Calculated properties

| compound | space group | method | remark | energy of formation [eV/atom] |
|---|---|---|---|---|
| ordered Ga0.25Al0.75P0.5As0.5 | Pmm2, orthorhombic | MS2 | doubtful: it includes the strain energy of another functional's geometry | -0.60 |
| Ru2RhCo | P2/m | rVV10 | - | 0.14 |
| Lu2O7Pb2 | C2/m, monoclinic | SevenNet-l3i5 (machine-learned potential) | - | -2.03 |
| IrMn11Rh3 | Fm-3m, cubic | PBE | - | 0.30 |
| Cu2Ir | I4/mmm, tetragonal | PBEsol | - | 0.15 |
| In5Al2N7 | R-3m | PET-MAD-S 1.6 (machine-learned potential) | - | -0.27 |
| GeSiO4 | C2 | MACE-MPA-0+D3(BJ) (machine-learned potential) | - | -2.38 |
| Hf3V3Al6C10 | P-3m1 | r2SCAN | doubtful: it includes the strain energy of another functional's geometry | -0.53 |
| N5NbTi4 | C2/m, monoclinic | PBEsol | - | -1.81 |
| Mg2Br3I | P-6m2 | PET-MAD-S 1.6 (machine-learned potential) | - | -1.47 |
| AlO6TiY2 | P4/mmm, tetragonal | PBEsol | doubtful: it includes the strain energy of another functional's geometry | -3.19 |
| V3FeCo2C | Fd-3m | PBE | - | -0.26 |